Relaxed structures from a DFT study of these cases:
- the reaction Co* + H(Me2amd)(g) → Co(Me2amd)* + H* (on O) (Me2amd = N,N'-dimethylacetamidinate) at a top Co atom (originally bonded to 5 O) on bare CoO(100)
- a top Co atom (originally bonded to 5 O) carrying 1 Me2amd (the surface has 1 H on its O atoms; Me2amd = N,N'-dimethylacetamidinate) on bare CoO(100)

They can include metastable forms and reference structures, such as a clean host or a free molecule. Learned potentials proposed many of the starting structures, and made any amorphous part.

A slab (C4Co64H10N2O64), relaxed in r2SCAN+rVV10 with the first 32 atoms held:
144
Lattice="11.9444 0 0 2.9861 11.9028 0 0 0 25" pbc="T T F"
Co 1.493 1.45 6.023
Co 4.479 1.45 6.024
Co 7.465 1.45 6.023
Co 10.451 1.45 6.024
O 2.986 2.96 6
O 5.972 2.96 6
O 8.958 2.96 6
O 11.944 2.96 6
Co 1.493 4.425 6.023
Co 4.479 4.425 6.024
Co 7.465 4.425 6.024
Co 10.452 4.425 6.024
O 2.986 5.935 6
O 5.972 5.935 6
O 8.958 5.935 6
O 11.944 5.935 6
Co 4.479 7.401 6.023
Co 7.465 7.401 6.024
Co 10.451 7.401 6.024
Co 13.438 7.401 6.024
O 2.986 8.911 6
O 5.972 8.911 6
O 8.958 8.911 6
O 11.944 8.911 6
Co 4.479 10.377 6.023
Co 7.465 10.377 6.024
Co 10.451 10.377 6.023
Co 13.438 10.377 6.024
O 2.986 11.887 6
O 5.972 11.887 6
O 8.958 11.887 6
O 11.944 11.887 6
Co 2.986 0.026 8.1
Co 5.97 0.023 8.097
Co 8.957 0.021 8.094
Co 11.949 0.026 8.097
O 1.499 1.523 8.128
O 4.469 1.524 8.126
O 7.465 1.507 8.109
O 10.455 1.517 8.118
Co 2.981 3.002 8.121
Co 5.97 2.997 8.094
Co 8.96 2.996 8.094
Co 11.953 3.003 8.103
O 1.506 4.496 8.122
O 4.459 4.494 8.131
O 7.465 4.486 8.108
O 10.463 4.49 8.121
Co 2.977 5.979 8.123
Co 5.969 5.975 8.09
Co 8.959 5.973 8.091
Co 11.953 5.969 8.112
O 4.461 7.459 8.126
O 7.466 7.468 8.106
O 10.46 7.459 8.119
O 13.437 7.46 8.135
Co 5.97 8.949 8.094
Co 8.96 8.949 8.095
Co 11.946 8.947 8.099
Co 2.984 8.952 8.097
O 4.481 10.444 8.113
O 7.467 10.445 8.112
O 10.452 10.436 8.113
O 13.436 10.441 8.115
O 2.995 0.035 10.205
O 5.975 0.017 10.201
O 8.957 0.02 10.199
O 11.945 0.033 10.194
Co 1.502 1.532 10.249
Co 4.476 1.526 10.232
Co 7.467 1.509 10.214
Co 10.455 1.513 10.213
O 5.982 2.978 10.185
O 8.962 2.988 10.192
O 11.975 3.028 10.221
Co 4.472 4.499 10.216
Co 7.458 4.49 10.206
Co 10.439 4.495 10.222
O 11.955 5.949 10.248
O 5.978 5.984 10.173
O 8.951 5.984 10.187
Co 4.474 7.47 10.225
Co 7.464 7.474 10.211
Co 10.447 7.465 10.218
Co 13.441 7.475 10.249
O 11.93 8.949 10.202
O 2.989 8.969 10.195
O 5.985 8.964 10.185
O 8.961 8.953 10.201
Co 4.485 10.449 10.219
Co 7.469 10.446 10.218
Co 10.451 10.441 10.219
Co 13.44 10.446 10.218
O 2.963 3.038 10.307
Co 1.511 4.506 10.261
O 2.944 5.986 10.328
O 4.564 4.519 12.231
Co 2.986 0.072 12.296
Co 5.987 0.073 12.298
Co 8.947 0.079 12.299
Co 11.957 0.076 12.291
O 1.485 1.524 12.318
O 4.521 1.501 12.332
O 10.423 1.509 12.318
O 7.468 1.559 12.331
Co 11.751 3.005 12.292
Co 5.972 3.061 12.282
Co 8.888 3.065 12.288
O 7.44 4.541 12.308
O 10.336 4.512 12.301
Co 5.988 6.049 12.274
Co 8.924 6.034 12.288
Co 11.891 6.162 12.329
O 7.475 7.507 12.32
O 10.421 7.518 12.324
O 4.533 7.567 12.278
O 13.422 7.57 12.323
Co 2.997 9.014 12.292
Co 5.985 9.023 12.294
Co 8.955 9.019 12.298
Co 11.968 9.043 12.298
O 4.487 10.481 12.319
O 7.472 10.47 12.325
O 10.461 10.482 12.333
O 13.452 10.495 12.315
Co 3.072 2.963 12.465
Co 3.101 6.022 12.468
O 1.141 4.532 12.57
H 1.545 4.369 13.449
N 3.112 5.811 14.44
N 2.903 3.504 14.451
H 2.862 7.861 14.61
H 2.307 1.529 14.661
C 3.202 4.646 15.078
C 2.852 2.278 15.241
C 3.284 7.04 15.196
H 4.339 7.282 15.381
H 3.849 1.872 15.454
H 2.321 2.402 16.19
H 2.758 7.029 16.155
C 3.615 4.617 16.53
H 4.133 3.691 16.77
H 4.271 5.451 16.764
H 2.744 4.688 17.188

A slab (C4Co64H10N2O64), relaxed in r2SCAN+rVV10 with the first 32 atoms held:
144
Lattice="11.9444 0 0 2.9861 11.9028 0 0 0 25" pbc="T T F"
Co 1.493 1.45 6.023
Co 4.479 1.45 6.024
Co 7.465 1.45 6.023
Co 10.451 1.45 6.024
O 2.986 2.96 6
O 5.972 2.96 6
O 8.958 2.96 6
O 11.944 2.96 6
Co 1.493 4.425 6.023
Co 4.479 4.425 6.024
Co 7.465 4.425 6.024
Co 10.452 4.425 6.024
O 2.986 5.935 6
O 5.972 5.935 6
O 8.958 5.935 6
O 11.944 5.935 6
Co 4.479 7.401 6.023
Co 7.465 7.401 6.024
Co 10.451 7.401 6.024
Co 13.438 7.401 6.024
O 2.986 8.911 6
O 5.972 8.911 6
O 8.958 8.911 6
O 11.944 8.911 6
Co 4.479 10.377 6.023
Co 7.465 10.377 6.024
Co 10.451 10.377 6.023
Co 13.438 10.377 6.024
O 2.986 11.887 6
O 5.972 11.887 6
O 8.958 11.887 6
O 11.944 11.887 6
Co 2.983 0.027 8.1
Co 5.97 0.023 8.096
Co 8.959 0.021 8.094
Co 11.949 0.027 8.099
O 1.497 1.524 8.129
O 4.467 1.524 8.126
O 7.467 1.507 8.109
O 10.458 1.517 8.119
Co 2.98 3.002 8.123
Co 5.971 2.996 8.094
Co 8.961 2.996 8.094
Co 11.953 3.003 8.108
O 1.505 4.495 8.121
O 4.458 4.493 8.13
O 7.467 4.487 8.108
O 10.462 4.489 8.122
Co 2.98 5.98 8.123
Co 5.97 5.975 8.09
Co 8.96 5.971 8.093
Co 11.953 5.97 8.106
O 4.463 7.46 8.125
O 7.467 7.469 8.107
O 10.458 7.459 8.116
O 13.44 7.46 8.135
Co 5.969 8.949 8.096
Co 11.947 8.948 8.097
Co 2.984 8.952 8.099
Co 8.958 8.951 8.092
O 4.48 10.443 8.114
O 7.464 10.445 8.113
O 10.452 10.437 8.111
O 13.438 10.441 8.116
O 2.986 0.033 10.205
O 5.977 0.014 10.195
O 8.959 0.023 10.199
O 11.946 0.033 10.198
Co 4.477 1.526 10.228
Co 7.469 1.508 10.214
Co 10.458 1.516 10.215
O 5.99 2.981 10.181
O 8.966 2.991 10.196
O 11.974 3.031 10.234
Co 4.476 4.494 10.214
Co 7.46 4.49 10.206
Co 10.447 4.489 10.228
O 11.956 5.95 10.226
O 5.978 5.986 10.173
O 8.956 5.979 10.19
Co 4.473 7.47 10.23
Co 7.466 7.474 10.209
Co 10.44 7.471 10.208
O 2.989 8.968 10.201
O 5.978 8.959 10.19
O 8.956 8.955 10.196
O 11.927 8.951 10.197
Co 4.482 10.449 10.222
Co 7.464 10.447 10.217
Co 10.45 10.443 10.217
Co 13.438 10.445 10.219
Co 1.5 1.536 10.252
O 2.961 3.04 10.313
Co 1.517 4.513 10.256
O 2.953 5.99 10.324
Co 13.441 7.473 10.252
O 4.585 4.52 12.229
Co 2.985 0.072 12.293
Co 5.985 0.073 12.292
Co 8.946 0.08 12.3
Co 11.956 0.069 12.294
O 1.478 1.522 12.331
O 4.522 1.493 12.306
O 10.426 1.516 12.318
O 7.471 1.559 12.329
Co 11.779 2.99 12.342
Co 5.971 3.053 12.283
Co 8.9 3.066 12.286
O 7.456 4.537 12.31
O 10.36 4.519 12.318
Co 6.01 6.044 12.271
Co 8.925 6.035 12.291
Co 11.858 6.143 12.287
O 7.471 7.508 12.317
O 10.408 7.523 12.314
O 4.523 7.555 12.302
O 13.396 7.565 12.314
Co 2.984 9.007 12.296
Co 5.978 9.023 12.296
Co 8.949 9.023 12.294
Co 11.958 9.041 12.296
O 4.481 10.475 12.324
O 7.466 10.467 12.322
O 10.457 10.483 12.331
O 13.446 10.495 12.316
Co 3.037 2.965 12.478
O 1.173 4.509 12.541
Co 3.163 6.013 12.469
H 1.538 4.705 13.428
N 2.897 5.679 14.43
N 3.115 3.37 14.467
H 2.237 7.634 14.605
H 2.924 1.313 14.677
C 3.19 4.538 15.081
C 3.339 2.156 15.236
C 2.786 6.907 15.208
H 4.404 1.944 15.394
H 3.764 7.345 15.449
H 2.231 6.774 16.143
H 2.839 2.168 16.209
C 3.592 4.601 16.536
H 4.28 3.797 16.784
H 4.071 5.549 16.768
H 2.721 4.503 17.191

A slab (C4Co64H10N2O64), relaxed in r2SCAN+rVV10 with the first 32 atoms held:
144
Lattice="11.9444 0 0 2.9861 11.9028 0 0 0 25" pbc="T T F"
Co 1.493 1.45 6.023
Co 4.479 1.45 6.024
Co 7.465 1.45 6.023
Co 10.451 1.45 6.024
O 2.986 2.96 6
O 5.972 2.96 6
O 8.958 2.96 6
O 11.944 2.96 6
Co 1.493 4.425 6.023
Co 4.479 4.425 6.024
Co 7.465 4.425 6.024
Co 10.452 4.425 6.024
O 2.986 5.935 6
O 5.972 5.935 6
O 8.958 5.935 6
O 11.944 5.935 6
Co 4.479 7.401 6.023
Co 7.465 7.401 6.024
Co 10.451 7.401 6.024
Co 13.438 7.401 6.024
O 2.986 8.911 6
O 5.972 8.911 6
O 8.958 8.911 6
O 11.944 8.911 6
Co 4.479 10.377 6.023
Co 7.465 10.377 6.024
Co 10.451 10.377 6.023
Co 13.438 10.377 6.024
O 2.986 11.887 6
O 5.972 11.887 6
O 8.958 11.887 6
O 11.944 11.887 6
Co 0.006 0.025 8.099
Co 2.985 0.026 8.101
Co 5.969 0.024 8.096
Co 8.957 0.022 8.092
O 1.499 1.517 8.123
O 4.475 1.515 8.124
O 7.462 1.514 8.109
O 10.451 1.507 8.109
Co 2.986 2.999 8.123
Co 5.968 3 8.097
Co 8.959 2.997 8.094
Co 11.944 2.999 8.096
O 1.506 4.499 8.129
O 4.466 4.496 8.131
O 7.461 4.495 8.119
O 10.45 4.492 8.112
Co 2.987 5.976 8.121
Co 5.97 5.974 8.095
Co 8.956 5.976 8.098
Co 11.946 5.976 8.098
O 4.477 7.462 8.095
O 7.462 7.472 8.121
O 10.449 7.467 8.113
O 13.45 7.466 8.137
Co 5.967 8.947 8.105
Co 11.95 8.945 8.1
Co 2.991 8.954 8.097
Co 8.957 8.95 8.095
O 4.484 10.437 8.124
O 7.457 10.436 8.123
O 10.451 10.437 8.114
O 13.444 10.436 8.118
O 2.99 0.017 10.213
O 5.973 0.025 10.193
O 8.952 0.027 10.194
O 11.945 0.016 10.204
Co 1.497 1.533 10.234
Co 4.473 1.534 10.237
Co 7.464 1.518 10.213
Co 10.448 1.513 10.215
O 5.987 3.01 10.191
O 8.956 2.999 10.189
O 11.923 2.986 10.182
Co 1.489 4.484 10.223
Co 4.474 4.491 10.241
Co 7.465 4.49 10.217
Co 10.446 4.489 10.218
O 5.953 6.035 10.205
O 8.944 5.978 10.2
O 11.929 5.987 10.19
Co 4.446 7.468 10.199
Co 7.466 7.478 10.234
Co 10.451 7.47 10.215
O 3.034 8.945 10.229
O 5.933 8.92 10.239
O 8.958 8.954 10.204
O 11.954 8.954 10.199
Co 7.467 10.449 10.214
Co 10.453 10.447 10.217
Co 4.486 10.454 10.241
Co 13.434 10.454 10.208
O 2.983 3.006 10.271
O 3.016 6.015 10.308
Co 13.46 7.457 10.255
O 1.351 4.516 12.24
Co 2.978 0.1 12.297
Co 5.984 0.089 12.29
Co 8.948 0.107 12.295
Co 11.943 0.102 12.3
O 1.468 1.522 12.32
O 4.502 1.514 12.324
O 7.467 1.552 12.314
O 10.441 1.566 12.321
Co 5.962 3.038 12.308
Co 8.968 3.059 12.297
Co 11.931 3.051 12.296
O 4.595 4.536 12.269
O 7.512 4.502 12.32
O 10.424 4.537 12.316
Co 6.062 5.939 12.259
Co 8.996 6.037 12.306
Co 11.93 6.044 12.283
O 7.493 7.504 12.339
O 10.466 7.509 12.329
O 13.448 7.578 12.321
Co 8.983 9.008 12.299
Co 11.936 9.024 12.294
Co 2.893 9.088 12.283
Co 6.061 9.082 12.318
O 7.494 10.488 12.315
O 10.454 10.478 12.322
O 13.412 10.532 12.316
O 4.475 10.471 12.357
Co 2.986 3.038 12.497
Co 2.89 5.852 12.513
O 4.602 7.573 12.606
H 4.451 7.451 13.553
N 3.006 3.394 14.493
N 2.949 5.719 14.486
H 2.77 1.333 14.602
H 2.488 7.737 14.608
C 3.026 4.547 15.138
C 3.031 2.163 15.264
C 2.813 6.932 15.274
H 4.021 1.94 15.683
H 3.748 7.252 15.763
H 2.303 2.151 16.082
H 2.051 6.86 16.059
C 3.128 4.552 16.648
H 3.695 3.698 17.008
H 3.608 5.457 17.013
H 2.134 4.501 17.103

A slab (C4Co64H10N2O64), relaxed in r2SCAN+rVV10 with the first 32 atoms held:
144
Lattice="11.9444 0 0 2.9861 11.9028 0 0 0 25" pbc="T T F"
Co 1.493 1.45 6.023
Co 4.479 1.45 6.024
Co 7.465 1.45 6.023
Co 10.451 1.45 6.024
O 2.986 2.96 6
O 5.972 2.96 6
O 8.958 2.96 6
O 11.944 2.96 6
Co 1.493 4.425 6.023
Co 4.479 4.425 6.024
Co 7.465 4.425 6.024
Co 10.452 4.425 6.024
O 2.986 5.935 6
O 5.972 5.935 6
O 8.958 5.935 6
O 11.944 5.935 6
Co 4.479 7.401 6.023
Co 7.465 7.401 6.024
Co 10.451 7.401 6.024
Co 13.438 7.401 6.024
O 2.986 8.911 6
O 5.972 8.911 6
O 8.958 8.911 6
O 11.944 8.911 6
Co 4.479 10.377 6.023
Co 7.465 10.377 6.024
Co 10.451 10.377 6.023
Co 13.438 10.377 6.024
O 2.986 11.887 6
O 5.972 11.887 6
O 8.958 11.887 6
O 11.944 11.887 6
Co 2.988 0.025 8.101
Co 5.968 0.026 8.098
Co 8.957 0.019 8.094
Co 11.947 0.024 8.097
O 1.507 1.524 8.126
O 4.472 1.523 8.132
O 7.458 1.516 8.119
O 10.451 1.508 8.108
Co 2.993 3.002 8.122
Co 5.964 3.005 8.104
Co 8.955 2.997 8.093
Co 11.947 2.996 8.094
O 1.516 4.492 8.132
O 4.464 4.493 8.123
O 7.453 4.489 8.123
O 10.452 4.484 8.107
Co 2.995 5.979 8.123
Co 5.964 5.97 8.11
Co 8.957 5.972 8.091
Co 11.948 5.975 8.091
O 4.477 7.46 8.133
O 7.456 7.461 8.116
O 10.451 7.469 8.104
O 13.455 7.458 8.126
Co 5.97 8.948 8.098
Co 8.956 8.949 8.094
Co 11.946 8.948 8.095
Co 2.99 8.952 8.098
O 4.484 10.444 8.115
O 7.465 10.444 8.116
O 10.445 10.445 8.111
O 13.437 10.439 8.111
O 2.984 0.031 10.209
O 5.97 0.038 10.205
O 8.953 0.018 10.198
O 11.943 0.021 10.194
Co 1.497 1.524 10.233
Co 4.475 1.527 10.25
Co 7.462 1.514 10.213
Co 10.448 1.508 10.212
O 5.944 3.039 10.227
O 8.952 2.982 10.187
O 11.94 2.978 10.182
Co 1.498 4.497 10.215
Co 7.474 4.494 10.231
Co 10.458 4.489 10.203
O 5.958 5.954 10.236
O 8.968 5.985 10.18
O 11.94 5.986 10.171
Co 7.471 7.465 10.213
Co 10.452 7.472 10.212
Co 13.441 7.47 10.228
O 2.984 8.966 10.197
O 5.986 8.953 10.196
O 8.956 8.959 10.196
O 11.931 8.963 10.186
Co 4.478 10.444 10.221
Co 7.464 10.445 10.223
Co 10.447 10.444 10.216
Co 13.434 10.441 10.218
O 3.019 3.029 10.322
Co 4.465 4.51 10.263
O 3.029 5.982 10.331
Co 4.479 7.473 10.251
O 1.395 4.527 12.227
Co 5.968 0.044 12.306
Co 2.975 0.061 12.301
Co 8.971 0.08 12.299
Co 11.92 0.077 12.298
O 1.444 1.502 12.335
O 4.492 1.495 12.341
O 7.491 1.504 12.331
O 10.443 1.566 12.326
Co 6.083 2.923 12.288
Co 9.015 3.072 12.288
Co 11.929 3.065 12.282
O 7.572 4.519 12.292
O 10.471 4.54 12.302
Co 8.985 6.026 12.286
Co 6.047 6.132 12.324
Co 11.924 6.052 12.278
O 7.496 7.513 12.313
O 10.439 7.504 12.321
O 4.501 7.561 12.319
O 13.381 7.583 12.284
Co 2.979 9.009 12.297
Co 5.951 9.026 12.297
Co 8.963 9.006 12.295
Co 11.932 9.027 12.295
O 4.468 10.487 12.32
O 7.455 10.456 12.325
O 10.444 10.469 12.322
O 13.432 10.502 12.326
Co 2.871 6.018 12.442
Co 2.87 2.957 12.457
O 4.84 4.515 12.554
H 4.404 4.363 13.419
N 3.051 3.504 14.432
N 2.841 5.811 14.418
H 3.09 7.859 14.597
H 3.668 1.536 14.652
C 2.747 4.648 15.056
C 3.121 2.284 15.23
C 2.651 7.039 15.171
H 13.536 7.283 15.328
H 2.129 1.869 15.454
H 3.151 7.026 16.144
H 3.657 2.421 16.174
C 2.323 4.62 16.505
H 1.637 5.436 16.722
H 1.833 3.682 16.753
H 3.184 4.73 17.17

A slab (C4Co64H10N2O64), relaxed in r2SCAN+rVV10 with the first 32 atoms held:
144
Lattice="11.9444 0 0 2.9861 11.9028 0 0 0 25" pbc="T T F"
Co 1.493 1.45 6.023
Co 4.479 1.45 6.024
Co 7.465 1.45 6.023
Co 10.451 1.45 6.024
O 2.986 2.96 6
O 5.972 2.96 6
O 8.958 2.96 6
O 11.944 2.96 6
Co 1.493 4.425 6.023
Co 4.479 4.425 6.024
Co 7.465 4.425 6.024
Co 10.452 4.425 6.024
O 2.986 5.935 6
O 5.972 5.935 6
O 8.958 5.935 6
O 11.944 5.935 6
Co 4.479 7.401 6.023
Co 7.465 7.401 6.024
Co 10.451 7.401 6.024
Co 13.438 7.401 6.024
O 2.986 8.911 6
O 5.972 8.911 6
O 8.958 8.911 6
O 11.944 8.911 6
Co 4.479 10.377 6.023
Co 7.465 10.377 6.024
Co 10.451 10.377 6.023
Co 13.438 10.377 6.024
O 2.986 11.887 6
O 5.972 11.887 6
O 8.958 11.887 6
O 11.944 11.887 6
Co 2.988 0.025 8.101
Co 5.968 0.026 8.098
Co 8.956 0.019 8.094
Co 11.947 0.024 8.097
O 1.507 1.524 8.127
O 4.473 1.523 8.132
O 7.458 1.517 8.119
O 10.45 1.508 8.108
Co 2.993 3.002 8.122
Co 5.964 3.005 8.104
Co 8.955 2.997 8.093
Co 11.948 2.996 8.094
O 1.517 4.492 8.132
O 4.464 4.493 8.123
O 7.453 4.489 8.123
O 10.453 4.484 8.107
Co 2.996 5.979 8.123
Co 5.964 5.97 8.11
Co 8.957 5.972 8.091
Co 11.948 5.975 8.09
O 4.476 7.459 8.134
O 7.457 7.461 8.116
O 10.451 7.468 8.104
O 13.455 7.457 8.127
Co 5.97 8.948 8.098
Co 8.956 8.949 8.094
Co 11.946 8.948 8.095
Co 2.99 8.952 8.098
O 4.483 10.445 8.116
O 7.465 10.444 8.117
O 10.445 10.445 8.111
O 13.437 10.439 8.111
O 2.984 0.031 10.209
O 5.971 0.038 10.205
O 8.954 0.019 10.198
O 11.943 0.022 10.195
Co 1.497 1.523 10.233
Co 4.475 1.527 10.25
Co 7.462 1.514 10.213
Co 10.448 1.507 10.212
O 5.944 3.039 10.228
O 8.953 2.982 10.188
O 11.939 2.978 10.182
Co 1.499 4.497 10.215
Co 7.474 4.493 10.231
Co 10.458 4.489 10.203
O 5.958 5.953 10.235
O 8.97 5.984 10.179
O 11.941 5.986 10.172
Co 7.47 7.465 10.213
Co 10.451 7.472 10.211
Co 13.441 7.47 10.228
O 2.983 8.966 10.196
O 5.986 8.954 10.195
O 8.956 8.958 10.196
O 11.93 8.962 10.185
Co 4.477 10.444 10.221
Co 7.464 10.444 10.222
Co 10.446 10.444 10.216
Co 13.433 10.441 10.218
O 3.02 3.03 10.324
Co 4.467 4.51 10.265
O 3.03 5.981 10.332
Co 4.478 7.474 10.25
O 1.393 4.526 12.227
Co 5.967 0.044 12.305
Co 2.975 0.061 12.3
Co 8.971 0.079 12.299
Co 11.92 0.076 12.297
O 1.443 1.503 12.333
O 4.491 1.494 12.343
O 7.492 1.504 12.331
O 10.443 1.567 12.326
Co 6.082 2.921 12.29
Co 9.014 3.071 12.287
Co 11.929 3.064 12.282
O 7.574 4.516 12.291
O 10.471 4.54 12.302
Co 8.982 6.025 12.285
Co 6.042 6.135 12.321
Co 11.921 6.051 12.278
O 7.495 7.511 12.313
O 10.438 7.503 12.321
O 4.5 7.563 12.318
O 13.38 7.581 12.285
Co 2.979 9.01 12.297
Co 5.95 9.026 12.296
Co 8.962 9.006 12.294
Co 11.932 9.027 12.295
O 4.467 10.488 12.319
O 7.455 10.455 12.325
O 10.444 10.469 12.322
O 13.432 10.501 12.326
Co 2.865 6.017 12.441
Co 2.873 2.956 12.456
O 4.845 4.515 12.56
H 4.408 4.371 13.425
N 3.042 3.5 14.432
N 2.851 5.81 14.416
H 3.124 7.854 14.596
H 3.64 1.527 14.653
C 2.746 4.647 15.054
C 3.096 2.28 15.229
C 2.675 7.039 15.169
H 13.564 7.296 15.326
H 2.099 1.873 15.447
H 3.175 7.02 16.143
H 3.628 2.41 16.176
C 2.321 4.622 16.503
H 1.81 3.693 16.745
H 1.653 5.451 16.725
H 3.184 4.707 17.169

A slab (C4Co64H10N2O64), relaxed in r2SCAN+rVV10 with the first 32 atoms held:
144
Lattice="11.9444 0 0 2.9861 11.9028 0 0 0 25" pbc="T T F"
Co 1.493 1.45 6.023
Co 4.479 1.45 6.024
Co 7.465 1.45 6.023
Co 10.451 1.45 6.024
O 2.986 2.96 6
O 5.972 2.96 6
O 8.958 2.96 6
O 11.944 2.96 6
Co 1.493 4.425 6.023
Co 4.479 4.425 6.024
Co 7.465 4.425 6.024
Co 10.452 4.425 6.024
O 2.986 5.935 6
O 5.972 5.935 6
O 8.958 5.935 6
O 11.944 5.935 6
Co 4.479 7.401 6.023
Co 7.465 7.401 6.024
Co 10.451 7.401 6.024
Co 13.438 7.401 6.024
O 2.986 8.911 6
O 5.972 8.911 6
O 8.958 8.911 6
O 11.944 8.911 6
Co 4.479 10.377 6.023
Co 7.465 10.377 6.024
Co 10.451 10.377 6.023
Co 13.438 10.377 6.024
O 2.986 11.887 6
O 5.972 11.887 6
O 8.958 11.887 6
O 11.944 11.887 6
Co 2.985 0.02 8.099
Co 5.972 0.024 8.097
Co 8.963 0.023 8.101
Co 11.945 0.024 8.102
O 1.499 1.524 8.12
O 4.479 1.518 8.122
O 7.46 1.524 8.121
O 10.451 1.52 8.116
Co 2.991 2.998 8.106
Co 5.965 3 8.105
Co 8.956 2.996 8.099
Co 11.949 3.001 8.102
O 1.509 4.492 8.134
O 4.473 4.492 8.101
O 7.461 4.484 8.119
O 10.451 4.482 8.112
Co 2.987 5.976 8.122
Co 5.963 5.972 8.096
Co 8.956 5.97 8.094
Co 11.948 5.973 8.096
O 4.464 7.46 8.134
O 7.455 7.456 8.112
O 10.45 7.459 8.107
O 13.455 7.462 8.127
Co 2.988 8.956 8.124
Co 5.966 8.95 8.096
Co 8.962 8.952 8.089
Co 11.947 8.953 8.093
O 4.475 10.44 8.121
O 7.466 10.441 8.11
O 10.453 10.45 8.102
O 13.444 10.442 8.12
O 2.986 0.025 10.188
O 5.983 0.031 10.198
O 8.954 0.042 10.197
O 11.945 0.046 10.196
Co 1.501 1.514 10.225
Co 4.479 1.509 10.237
Co 7.458 1.52 10.224
Co 10.453 1.515 10.228
O 3.029 3.031 10.249
O 5.927 3.036 10.239
O 8.945 3.002 10.218
O 11.952 2.999 10.206
Co 1.505 4.507 10.246
Co 4.442 4.521 10.219
Co 7.455 4.486 10.226
Co 10.448 4.493 10.212
O 5.938 5.919 10.208
O 8.942 5.969 10.194
O 11.932 5.964 10.184
Co 4.472 7.478 10.241
Co 7.483 7.481 10.194
Co 10.453 7.473 10.209
Co 13.438 7.483 10.215
O 5.996 8.94 10.184
O 8.973 8.965 10.178
O 11.928 8.966 10.175
Co 4.472 10.432 10.24
Co 7.469 10.441 10.217
Co 13.449 10.439 10.242
Co 10.458 10.453 10.212
O 3.008 5.966 10.328
O 2.987 8.971 10.277
Co 6.115 6.109 12.231
O 13.307 7.535 12.236
Co 2.993 0.05 12.297
Co 5.965 0.058 12.297
Co 8.981 0.092 12.304
Co 11.948 0.056 12.301
O 1.481 1.527 12.33
O 4.479 1.475 12.306
O 7.485 1.543 12.336
O 10.456 1.583 12.339
Co 2.877 2.983 12.337
Co 6.079 2.981 12.328
Co 8.986 3.076 12.301
Co 11.923 3.063 12.289
O 1.466 4.492 12.326
O 10.439 4.549 12.324
Co 11.923 6.048 12.279
Co 8.997 6.056 12.295
O 4.617 7.435 12.269
O 7.543 7.534 12.288
O 10.442 7.518 12.304
Co 5.962 9.009 12.291
Co 8.98 9.027 12.287
Co 11.935 9.046 12.284
O 7.475 10.448 12.314
O 4.514 10.506 12.302
O 10.45 10.495 12.322
O 13.421 10.535 12.307
O 7.454 4.55 12.352
Co 2.862 6.166 12.518
Co 2.98 8.929 12.5
O 4.495 4.27 12.693
H 4.49 4.621 13.595
N 2.954 6.364 14.503
N 3.064 8.691 14.475
H 2.864 10.751 14.577
H 2.4 4.372 14.657
C 3.073 7.537 15.135
C 3.139 9.925 15.237
C 2.769 5.167 15.31
H 4.151 10.134 15.611
H 3.695 4.81 15.788
H 2.024 5.291 16.102
H 14.393 9.952 16.087
C 3.213 7.552 16.641
H 3.638 6.625 17.015
H 3.848 8.374 16.963
H 2.239 7.688 17.12
